First-principles data

Task: estimate the BEEF-vdW result for MgZrZn [P4/nmm].
Answer: elastic constant C44 55.43 GPa

Task: estimate the SevenNet-l3i5+D3(BJ) (machine-learned potential) result for Cd$_{5}$Be$_{2}$Se$_{2}$Te$_{5}$ [R3m].
Answer: elastic constant C44 11.59 GPa, Poisson's ratio (Hill average) 0.409, longitudinal speed of sound in a polycrystal 3.154 km/s, transverse speed of sound in a polycrystal 1.238 km/s and elastic Debye temperature 135.7 K

Task: estimate the PET-OMat-S (machine-learned potential) result for PtCuAl$_{6}$ [P4/mmm].
Answer: elastic constant C44 7.36 GPa and Poisson's ratio (Hill average) 0.413

Task: estimate the SevenNet-l3i5 (machine-learned potential) result for Zr$_{2}$PtPdGa$_{2}$ [P-6m2].
Answer: elastic constant C44 21.22 GPa, Poisson's ratio (Hill average) 0.402, longitudinal speed of sound in a polycrystal 4.185 km/s, transverse speed of sound in a polycrystal 1.695 km/s and elastic Debye temperature 219.7 K